DFT results

Within GGA-PBE, the neutral Si vacancy (Vac_Si) (next to 1 Co and 3 Ni) in NiCo2V3Si3 in P3m1 (36-atom supercell, referenced to the pure elements) is found to have a defect formation energy of 4.00 eV.
Within GGA-PBE, a neutral In-on-Al antisite (In_Al) (next to 2 As and 2 Sb) in ordered In0.6Al0.4As0.4Sb0.6 in Imm2 (30-atom supercell, referenced to the pure elements) is found to have a defect formation energy of 0.19 eV.